Simulation summary

Within HISS+SOC, a (010)-oriented monoclinic K<sub>2</sub>PbSn<sub>2</sub>Se<sub>4</sub> surface (No. 12) (slab thickness = 6.2 Å) is found to have a computed E<sub>g</sub>^dir of 1.532 eV.

Within PBEsol, Zr substituting for La in MgLa2GeO6 (R-3) (1 in 6) (remark: doubtful: the cell isn't fully relaxed) is found to have a ΔE<sub>sub</sub> of 3.24 eV.